Computed values

* Pnma MoO3(100) on Fd-3m La2Zr2O7(110): r²SCAN+rVV10 ideal work of separation (W_sep) 0.310 J/m², shortest interatomic distance across the interface 2.39 angstrom, interface dipole 1.01 eV
* Pnma MoO3(100) on Fm-3m PbS(100): r²SCAN+rVV10 ideal work of separation (W_sep) 0.463 J/m², shortest interatomic distance across the interface 2.62 angstrom, interface dipole 2.41 eV
* Pm-3m Sc3InN (100)/I4/mcm tribarium silicate (001) junction: r²SCAN+rVV10 (remark: this method failed a lab check: work of separation) ideal work of separation (W_sep) 1.10 J/m²
* rhombohedral perovskite-type lanthanum aluminate (10−14)–iridium (001) interface: r²SCAN+rVV10 (remark: this method failed a lab check: a work of adhesion's change between two substrates) separation work 1.60 J/m², work of adhesion (capped at twice the metal surface energy) 1.60 J/m², contact angle (CA) 123 deg
* Ag(111) on SrF2(111) (fluorite structure): r²SCAN+rVV10 (remark: this method failed a lab check: a work of adhesion's change between two substrates) separation work 0.430 J/m², work of adhesion (capped at twice the metal surface energy) 0.428 J/m², contact angle (CA) 131 deg
* Pm-3m cobalt aluminide (100)/Pnma titanium monosilicide (210) junction: r²SCAN+rVV10 ideal work of separation (W_sep) 5.20 J/m², shortest interatomic distance across the interface 2.06 angstrom, junction contact potential 0.0137 eV
* P3121 GaPO4(0001) on R-3 MgPdF6(0001): r²SCAN+rVV10 ideal work of separation (W_sep) 1.71 J/m², shortest interatomic distance across the interface 1.90 angstrom, interface dipole 1.27 eV
* C2/m SrBi2O4 (100)/Fm-3m magnesium oxide (100) junction, fit 2: r²SCAN+rVV10 ideal work of separation (W_sep) 0.402 J/m², shortest interatomic distance across the interface 2.30 angstrom, interface dipole -0.246 eV
* Fm-3m gold (100)/P4/nmm bismuth oxychloride (001) junction: r²SCAN+rVV10 (remark: this method failed a lab check: work of separation) ideal work of separation (W_sep) 0.410 J/m²
* Fm-3m germanium telluride (100)/F-43m gallium nitride (110) junction: r²SCAN+rVV10 ideal work of separation (W_sep) 1.13 J/m², shortest interatomic distance across the interface 1.92 angstrom, interface dipole -0.227 eV
* Pnma platinum silicide (101)/Pnma lead bromide (001) junction: r²SCAN+rVV10 (remark: this method failed a lab check: work of separation) ideal work of separation (W_sep) 0.668 J/m²
* Fm-3m titanium nitride (100)/F-43m TiPtSn (110) junction: r²SCAN+rVV10 (remark: this method failed a lab check: work of separation) ideal work of separation (W_sep) 1.79 J/m²
* P-4m2 Si3Ge (112) [diamond structure (110)]/Pnnm ruthenium diantimonide (110) junction: r²SCAN+rVV10 ideal work of separation (W_sep) 1.54 J/m², shortest interatomic distance across the interface 2.52 angstrom, interface dipole 0.532 eV
* Pmmn Cu3Sn (001)/F-43m zinc selenide (100) junction: r²SCAN+rVV10 (remark: this method failed a lab check: work of separation) ideal work of separation (W_sep) 0.820 J/m²
* Fm-3m Al(110) on I-42d MgGeP2(100), fit 3: r²SCAN+rVV10 (remark: this method failed a lab check: work of separation) ideal work of separation (W_sep) 1.41 J/m²
* F-43m BeTe(110) on P4mm BaTiO3(110), fit 3: r²SCAN+rVV10 ideal work of separation (W_sep) 1.09 J/m², shortest interatomic distance across the interface 1.53 angstrom, interface dipole 1.56 eV